Calculations on Ta5W3 (space group R32) with WC (remark: doubtful: it includes the strain energy of another functional's geometry) yield an alloy formation energy referenced to the Pm-3n phases of tungsten and tantalum of 11.46 meV atom⁻¹.